Computed values

* cubic quadruple perovskite LaMn$_7$O$_{12}$: GGA-PBEsol average phonon-limited current spin polarization 39 %, largest phonon-limited transport spin polarisation along any direction 39 %, magnitude of the mean spin polarization P of the phonon-limited conductivity 39 %, ρ$_{el}$-ph (T = 300 K, lowest-resistivity direction) 80.87 μΩ·cm
* Mn$_2$Fe$_3$Ga$_3$ in #47: GGA-PBEsol average phonon-limited current spin polarization 75 %, largest phonon-limited transport spin polarisation along any direction 83 %, magnitude of the mean spin polarization P of the phonon-limited conductivity 75 %, ρ$_{el}$-ph (T = 300 K, lowest-resistivity direction) 26.06 μΩ·cm
* Fe$_3$Co$_4$ in #148: GGA-PBEsol average phonon-limited current spin polarization 97 %, largest phonon-limited transport spin polarisation along any direction 98 %, magnitude of the mean spin polarization P of the phonon-limited conductivity 97 %, ρ$_{el}$-ph (T = 300 K, lowest-resistivity direction) 2.70 μΩ·cm
* Co$_2$GaGe in #225: GGA-PBEsol average phonon-limited current spin polarization 5 %, largest phonon-limited transport spin polarisation along any direction 5 %, magnitude of the mean spin polarization P of the phonon-limited conductivity 5 %, ρ$_{el}$-ph (T = 300 K, lowest-resistivity direction) 12.17 μΩ·cm